Q: What does EAM (force field) give for TiCo6Al5 (space group Cmmm) (remark: without LO-TO splitting)?
A: The top optical phonon is 328 cm⁻¹.

Task: estimate the PET-OMat-S (machine-learned potential) result for CsTaI6 (space group C2/m) (remark: without LO-TO splitting).
Answer: top optical phonon 157 cm⁻¹

Task: estimate the SevenNet-l3i5 (machine-learned potential) result for Ru2RhNi2Ti5 (space group R-3m) (remark: without LO-TO splitting).
Answer: top optical phonon 269 cm⁻¹

Q: What does DFT (LDA) give for MgCdGe (space group F-43m) (remark: without LO-TO splitting)?
A: The top optical phonon is 213 cm⁻¹.

Q: What does PET-OMat-S (machine-learned potential) give for ScCuGe (space group P63/mmc) (remark: without LO-TO splitting)?
A: The top optical phonon is 272 cm⁻¹.

Task: estimate the MACE-MPA-0 (machine-learned potential) result for LiPtSn (space group F-43m) (remark: without LO-TO splitting).
Answer: top optical phonon 288 cm⁻¹

Q: What does DFT (r2SCAN) give for Al6AsS4 (space group Cmcm) (remark: without LO-TO splitting)?
A: The top optical phonon is 433 cm⁻¹.

Task: estimate the DFT-PBEsol result for SnMgS2 (space group I-42d) (remark: without LO-TO splitting).
Answer: top optical phonon 329 cm⁻¹

Q: What does DFT (r2SCAN) give for AuZnAs (space group P63mc) (remark: without LO-TO splitting)?
A: The top optical phonon is 234 cm⁻¹.

Q: What does hybrid DFT (HSE06) give for Rh2ZnCoBi8 (space group I4/mmm) (remark: without LO-TO splitting)?
A: The top optical phonon is 139 cm⁻¹.

Task: estimate the PET-OMat-S (machine-learned potential) result for Nb5Cd2 (space group I4/mmm) (remark: without LO-TO splitting).
Answer: top optical phonon 216 cm⁻¹

Q: What does rVV10 give for C3H6N2S (space group P21/c) (under 1 GPa pressure) (remark: doubtful: the cells may differ in a second way, such as a distortion that only some of them made, so their differences needn't come from the stated change; without LO-TO splitting)?
A: The top optical phonon is 3410 cm⁻¹.